the gas-phase dissociative electron attachment e⁻ + AsCl2(OiPr) → AsCl(OiPr)⁻ + Cl by PBE0-D3(BJ)//ωB97X-D3(BJ) (remark: not checked against measurements) → thermochemical threshold E_th(0 K) 2.14 eV
non-crystalline Ga-Zn oxide of metal composition Ga:Zn = 5:1, O atom (bonded to 3 Ga; 3.43 Å from the defect) at an O vacancy (charge +2; the missing O was bonded to 3 Ga; nearest metals Ga at 2.3 Å, Ga at 2.3 Å, Ga at 2.9 Å, Ga at 3.0 Å and Zn at 3.3 Å) by DFT (r2SCAN) (remark: such values missed their lab check; a learned potential made the glass; includes a lasting rearrangement of the glass) → ¹⁷O quadrupolar coupling constant C_Q 6.63 MHz, electric field gradient asymmetry parameter 0.55
orthorhombic antimony(III) selenide, Clᵢ center, at the chemical-potential limit giving the lowest formation energy, Δμ(Cl) = -1.25 eV (elemental reference) by r2SCAN+rVV10 with HSE06 band edges (remark: a lower state may be missing; the guest may have taken a host atom's site; not converged with the cell's size; not checked against measurements) → formation energy (charge +3, Fermi level at VBM) -0.22 eV, formation energy (charge +1, Fermi level at VBM) 0.52 eV
amorphous In-Ga oxide (In:Ga = 1:5), In atom (bonded to 6 O at 2.07 to 2.42 Å), defect-free, quenched sample 6 by HSE06 on r2SCAN geometries (remark: such values missed their lab check, which had only other elements; a learned potential made the glass) → QCC C_Q for In-115 284 MHz
reaction Ru(cyclo[CCHCHCHCHCH])(chd)* → Ru(chd)* + cyclo[CCHCHCHCHCH]* on Al/Ru-terminated RuAl(110), chd: 1,3-cyclohexadiene by rev-vdW-DF2 (remark: this method missed its lab check; an adsorbate's ring lies on the surface, and has nearly left its metal) → reaction barrier measured from the adsorbed reactant 1.30 eV
clean Al(111), surface Al atom (bonded to 7 Al, and to N of the adsorbate; level with the adsorbate-free surface's top heavy atom) beside the adsorbed product of the step N2H4 → NHNH2* + H* (N2H4 dissociates at a bond to H), adsorption density 0.91 nm⁻² by r2SCAN ΔSCF on r2SCAN+rVV10 geometries (remark: its lab check passed, but had no case like this; the product may have lower forms) → binding energy of the Al 2p3/2 photoemission line (zero at the Fermi level, calibrated using one measured line) 72.92 eV, Al 2p3/2 binding energy shift relative to the substrate peak 0.27 eV, initial-state component of the Al 2p3/2 binding energy shift with respect to the substrate line 0.24 eV, Al 2p3/2 XPS shift due to final-state effects, measured from the substrate's own peak 0.03 eV
N₂H₄* → NH₂NH* + H* on ethylbenzene-precovered Mo(321) (1.2 molecules/nm²), 1.67 nm² cell, PhEt: ethylbenzene by harmonic transition-state theory on optB88-vdW//rev-vdW-DF2 (remark: the same calculation in rev-vdW-DF2 missed its lab check on clean surfaces' barriers; any barrier to entering the layer is left out) → log10(reaction probability per collision from the gas) at 300 °C, site blocking by the layer ignored 0.0
isolated W adatom at the A-type step (square microfacet) of Ag(111) by r2SCAN+rVV10 (remark: this method missed its lab check on metal adatoms; the adatom is metastable, as it's lower once it enters or rearranges the surface) → adsorption energy of the adatom attached to the step from the lower terrace, free-atom reference (negative = bound) -3.277 eV
clean GaN(101̄0) slab, Ti atom (bonded to 4 N, and to N of the surface) of intact adsorbed Ti(NMe2)4, adsorption density 1.01 nm⁻² by HSE06 ΔSCF on r2SCAN+rVV10 geometries (remark: not checked against measurements; partly dissociated, with a bond stretched by over 18%; less sure, as electrons probably drifted into a level that the hole pulls down; less sure for a transition metal in a compound) → core-level Ti 2p3/2 binding-energy shift (relative to Ti bonded to 4 N in gaseous Ti(NMe2)4) 0.99 eV
rutile stannic oxide, As_O center, each chemical potential set to the energy per atom of the pure element by r2SCAN with HSE06 band edges (remark: an unsure finite-size correction; not checked against measurements) → formation energy (E_F = E_g/2) 3.40 eV, thermodynamically stable charge state at E_F = E_VBM + E_g/2 5 e
the gas-phase protolysis ZrH2Cl2 + H2 → ZrH3Cl + HCl by collision-limit rate theory on r2SCAN-D4//ωB97X-D3(BJ) (remark: the same calculation in ωB97M-V missed its lab check on rates; no saddle was found, and the real rate may be far lower) → log10 of an upper limit on the rate constant (cm³ molecule⁻¹ s⁻¹) at 100 °C in the high-pressure limit -38.8, log10 of an upper limit on the rate constant (cm³ molecule⁻¹ s⁻¹) at 200 °C in the high-pressure limit -32.3, log10 of an upper limit on the rate constant (cm³ molecule⁻¹ s⁻¹) at 300 °C in the high-pressure limit -28.1, log10 of an upper limit on the rate constant (cm³ molecule⁻¹ s⁻¹) at 400 °C in the high-pressure limit -25.1
the transition state of the gas-phase oxidative addition CoCl2 + CH3CH2I → Co(C2H5)Cl2I, doublet path by ωB97X-D3(BJ) → length of the C-I bond being cleaved 2.71 Å, breaking-bond C-I MBO 0.33, d(Co–C) of the forming bond 1.97 Å, Mayer bond index for the forming Co-C bond 0.72, d(Co–I) of the forming bond 2.43 Å, Mayer bond index for the forming Co-I bond 0.92
HfO₂ (hafnium dioxide) (Pca2₁), Ta_Hf-Sr_Hf pair, charge -2, spin 1/2, about C1 symmetry, nucleus: Hf with 7 O at 2.03 to 2.25 Å, 3.37 Å from the atom with the most spin by hybrid DFT (HSE06) (remark: hardly checked against measurements for such a metal; the electron may be partly the host's own; the isotropic part lacks core polarization) → ¹⁷⁷Hf principal hyperfine coupling constant (smallest in magnitude) 7.64 MHz, principal component of A(¹⁷⁷Hf) with the second-largest magnitude 8.30 MHz, principal component of A(¹⁷⁷Hf) with the largest absolute value 8.71 MHz
alpha-germanium, N_Ge-In_Ge pair, at the measured lattice, charge -1, spin 1/2, about C3v symmetry, nucleus: Ge with 4 Ge at 2.45 to 2.47 Å, 6.36 Å from the atom with the most spin, mean of 6 alike by r2SCAN on HSE06 geometries (remark: the cell is far too small for this state; sensitive to the k-mesh) → integrated spin magnetization in the atom's Voronoi volume 0.013 electrons
HfC (hafnium monocarbide) (Fm3̄m), Co_C center by PBEsol on r2SCAN geometries (remark: not checked against measurements) → defect formation energy of dissolved Co, carbon chemical potential from diamond, Co from its bulk 4.84 eV
CoCl₂* → CoCl* + Cl* on H-precovered Co/Si-terminated CoSi(100) (15.4 H/nm²), supercell area of 1.17 nm² by rev-vdW-DF2 (remark: this method missed its lab check on clean surfaces' barriers; the program warned about an electronic state; the barrier may be too high, as the path starts above the reactants' lowest state) → reverse barrier height, E_b,rev, from products at infinite separation on the surface 0.74 eV
Si-doped BaZrO₃ perovskite (1 Si replacing Zr per 8 f.u.), stress-free, space group Cm, pseudocubic axes a ≤ b ≤ c by r2SCAN+rVV10 (remark: not checked against measurements; functionals disagree on how polar it is; its symmetry isn't settled; includes local shifts around the defects) → polar displacement parallel to a averaged over zirconium sites 0.024 Å, b component of the average Zr polar displacement 0.024 Å, avg. Zr polar shift ∥ c 0.024 Å
Pca2₁ HfO₂ with 6.25% K on cation sites, compensated by vacancies on 4.69% of O sites, zero stress, one Hf₃₀K₂O₆₁ special quasirandom structure (SQS) by DFT (PBEsol) (remark: not checked against measurements; the polar phase is strongly distorted) → a-axis lattice constant 5.209 Å, lattice parameter b 5.035 Å, lattice parameter c 5.099 Å
substitutional Sn on an Zn site near the amorphous Al₂O₃/amorphous InGaZn₄O₇ interface, 5-coordinated site (all O) in amorphous InGaZn₄O₇, 3.7 Å away from interface 2 by TASK (remark: one site in one model; shallow levels aren't counted) → lowest-formation-energy charge state across the whole amorphous InGaZn₄O₇ band gap 2 e
N₅Ta₄ (I4/m), Naᵢ center by optB86b-vdW on r2SCAN geometries (remark: not checked against measurements) → Na defect formation energy (reference: elemental bulk Na) 0.40 eV
H-passivated Si(100)-2×1 surface made up of H–Si–Si–H dimers, those unreacted Si-H bonds that were held in place (5 per cell) around the step Si-H* + Si(nPr)Cl3 → Si-Si(nPr)Cl2* + HCl, 1.2 nm² surface cell by finite-field PBEsol (remark: not checked against measurements; the product may have lower forms; each bond is taken as a local mode) → summed IR stretch intensity (after the step, E ⊥ surface) 40 km/mol
β-gallia, Au_Ga center, Ga sublattice position coordinated by 6 O atoms, mean separation 2.00 Å, total spin magnetization 1 μB (charge state -1), 0 μB (charge state -2) by DD-r2SCAN (remark: it has rearranged away from the named sites; such values missed their lab check) → vertical photoionization energy for electron emission from charge state -2 2.95 eV
amorphous Si2N2O with 1.7 NH2, 3.4 OH and 3.4 NH per nm², recoil ejection of H from the surface, kick along the outward normal to the H atom, which has 1 H-O bond to the surface and lies 1.06 Å below the highest atom, 1.18 nm² cell at 0 K by r2SCAN molecular dynamics (remark: not checked against measurements; a weaker kick sends it skimming sideways, and might free it in the end; a learned potential made the glass; from the kinematics of one elastic head-on hit from behind, so not a sputtering threshold) → He ion energy required to give the threshold recoil in a head-on elastic collision 11.2 eV, Ne ion energy required to give the threshold recoil in a head-on elastic collision 39.6 eV, Ar ion energy required to give the threshold recoil in a head-on elastic collision 74.7 eV, Kr ion energy required to give the threshold recoil in a head-on elastic collision 153 eV, Xe ion energy required to give the threshold recoil in a head-on elastic collision 237 eV, knock-on threshold (incident electron energy) 3.29 keV
anatase TiO₂(001) hydroxylated to 4.7 terminal OH groups/nm², C atom (in C11H18OTi; bonded to 3 H and O) of the adsorbed product of the step O-H* + O-Ti(C5Me5)(OMe)2* → (O)2Ti(C5Me5)(OMe)* + MeOH (earlier: Ti(C5Me5)(OMe)3 binds at O-H and loses OMe as MeOH), adsorption density 0.78 nm⁻² by HSE06 ΔSCF on r2SCAN+rVV10 geometries (remark: its lab check passed, but had no case like this; the real surface's full reconstruction is left out; the product may have lower forms) → C 1s BE (vs. E_vac of the adsorbate-free surface, one-point calibration to experiment) 291.87 eV